Calculations on BaSrTaNbO6 (F-43m) with DFT-LDA yield a volume per atom of 13.0 A^3/atom.